Calculated properties

When the (10-11) face of CaMg2Sb2 [P-3m1] (17.7 Å thick layer) is calculated with SevenNet-0 (machine-learned potential), the surface formation energy is 0.5 J m-2. As measured, Ag (phase not stated) has a work function of 4.26 eV (polycrystal, not well substantiated, photoelectric). When the (0001) face of 2H-Ag (11.8 Å thick layer) is calculated with r2SCAN, the work function φ is 4.5 eV. When a neutral iron vacancy in Sc2BiFeO6 [R3] (supercell size: 40 atoms) is calculated with SCAN, the net μ_spin per cell is 14 Bohr magnetons and the maximum local spin moment is 3.997 Bohr magnetons. We ran HSE06@PBE on an ultrathin sheet of beta-GaS (N = 4 layers) and found that its CBM depth below vacuum is 3.7 eV. We ran LDA on Al2Cu [Immm] and found that its average DOS within approximately ±0.2 eV of the Fermi level is 0.350 states/eV per atom. We ran PBE on the (11-20) face of IrAuIn4 [R-3m] (4.6 Å thick layer) and found that its average DOS within approximately ±0.2 eV of the Fermi level is 0.556 states/eV per atom. When CaCl2-type SiO2 [Pnnm] (with +0.8% equibiaxial strain applied parallel to (100)) is calculated with PBEsol, the lattice parameter a is 4.165 angstrom, the unit-cell edge length b is 4.228 angstrom and the lattice constant c is 2.705 angstrom. When a sheet of W2MoS6 [Cm] (1 layer) is calculated with HSE06@PBE, the CBM depth below vacuum is 3.5 eV. We ran vdW-DF-C09 on ScNbS2Se2 [C2/m] and found that its average DOS within approximately ±0.2 eV of the Fermi level is 0.217 states/eV per atom. We ran PBEsol on tantalum at the niobium position in NbSi3C4 [P3m1] (1 out of 4) and found that its lattice parameter a is 3.142 angstrom, its lattice constant c is 10.56 angstrom, its average distance from the dopant site to its 4 nearest neighbors is 2.077 angstrom and its per-atom volume change ΔV/V_0 is -0.024 %. When TaSiC2 [P-4m2] is calculated with PBE, the crystallographic density D_x is 7.726 g/cc, the average nearest-neighbour interatomic distance is 1.978 angstrom, the average distance between Si and its 4 nearest neighbours is 1.942 angstrom and the average distance between Ta and its 4 nearest neighbours is 2.087 angstrom. We ran PBE on Sn substituting for Ge in vacancy-ordered double perovskite Cs2GeCl6 [Fm-3m] (1 in 4) and found that its calculated widest gap in the density of states around E_F is 2.780 eV and its calculated energy gap between occupied and unoccupied states is 2.278 eV. When silicon at the gallium position in GaBP2 [P3m1] (1 out of 9) is calculated with MACE-MPA-0+D3(BJ) (machine-learned potential), the energy of substitution is -0.2 eV. We ran PBE on ordered AlP0.25As0.25Sb0.5 [R3m] and found that its bulk modulus is 59 GPa. When the (110) face of rock-salt CaTe (20.0 Å thick layer) is calculated with r2SCAN (remark: doubtful: it includes the strain energy of another functional's geometry), the surface formation energy is 0.7 J m-2. We ran r2SCAN on the (11-20) face of CdSiCTe [R3m] (7.8 Å thick layer) and found that its calculated VBM–CBM gap is 0.9 eV. When Bi substituting for Ge in Si4C2SnGe [Pm] (1 in 4) is calculated with HSEsol (remark: doubtful: the k-mesh, or the interpolation on it, may be too coarse), the calculated energy gap between occupied and unoccupied states is 0.000 eV, the net μ_spin per cell is 0.253 Bohr magnetons and the maximum local spin moment is 0.056 Bohr magnetons. When the (001) face of tetragonal BaWO4 (9.7 Å thick layer) is calculated with HSE06@PBE, the ionization potential (IP) is 8.2 eV. We ran PBE on V substituting for Hf in a sheet of HfSTe (under +2% of biaxial strain in its plane, 14.3% V) and found that its vertical distance between the top and bottom atoms is 3.128 angstrom, its average distance from the dopant site to its 3 nearest neighbors is 2.533 angstrom and its per-atom area change ΔA/A_0 is 0.000 %. When the (001) surface of NiS2 [Pnma] (8.3 Å film) is calculated with WC, the work function φ is 5.0 eV. We ran PBEsol on the (100) face of anti-Ruddlesden-Popper Sr4Sb2O [I4/mmm] (4.9 Å thick layer) and found that its CBM depth below vacuum is 2.3 eV. In the lab, unstrained SiC (phase not stated) shows a band gap of 2.86 eV (indirect). When SiC [Amm2] (at a (001) biaxial strain of +3%, indices referred to the ordered structure's axes) is calculated with HSE06, the calculated widest gap in the density of states around E_F is 1.085 eV and the calculated energy gap between occupied and unoccupied states is 1.085 eV. When hafnium at the niobium position in ordered LiTa0.5Nb0.5O3 [R-3] (1 out of 4) is calculated with PBE (remark: doubtful: the moment doesn't fit the electron count, so bands are partly filled on this k-mesh), the net μ_spin per cell is 0.543 Bohr magnetons and the maximum local spin moment is 0.026 Bohr magnetons. We ran rVV10 on Mn2CdSi [P4/mmm] and found that its calculated VBM–CBM gap is 0.0 eV. When a neutral hydrogen vacancy in AgH [P3m1] (36-atom cell, H-rich growth conditions) is calculated with PBEsol, the formation energy is 0.2 eV. We ran LDA on the (11-20) surface of MgCd2Te3 [P3m1] (7.0 Å film) (remark: doubtful: it includes the strain energy of another functional's geometry) and found that its surface formation energy is 0.4 J m-2. We ran PBEsol on the (11-20) face of WMoN [R3m] (4.3 Å thick layer) and found that its work function φ is 4.2 eV. When ordered In0.25Ga0.75Se0.5S0.5 [P3m1] is calculated with PBE+D3(BJ), the lattice parameter a is 3.748 angstrom and the lattice constant c is 15.97 angstrom. Experiment gives Fe (γ, Fm-3m) a mean surface energy of 2.1 J/m² (polycrystal). When the (001) face of fcc Fe (14.0 Å thick layer) is calculated with MEAM (force field) (remark: not the ground state), the surface formation energy is 2.4 J m-2. When a sheet of TaMoSe4 [Pmmn] (1 layer) is calculated with PBE+D3(BJ), the average nearest-neighbour interatomic distance is 2.560 angstrom, the vertical distance between the top and bottom atoms is 3.366 angstrom, the lattice parameter a is 3.366 angstrom and the unit-cell edge length b is 5.835 angstrom. We ran PET-MAD-S 1.6+D3(BJ) (machine-learned potential) on the (100) face of InGa2As3 [Imm2] (4.1 Å thick layer) and found that its surface formation energy is 0.6 J m-2. We ran PET-OMAD-S (machine-learned potential) on ZrTaC2 [P4/mmm] and found that its atomic volume is 12 Å3/atom.